DFT results

Ti2AlN [P63/mmc] / WC / DOS within ~0.4 eV of EF: 0.448 states/eV per atom
Mo2W (010) surface [No. 65], 19.8 Å slab / PBEsol / WF: 4.96 eV